Simulation summary

Calculations on a Nb–O defect pair (Nb_Zr–Oᵢ) in monoclinic zirconia (P2₁/c) (charge -1, atom: Zr with 8 O at 2.07 to 2.39 Å, 2.2 Å from the defect) with r2SCAN meta-GGA yield a Zr Bader charge q (ground state) of 2.66 e and a change in Zr Bader charge relative to the perfect crystal of 0.00 e.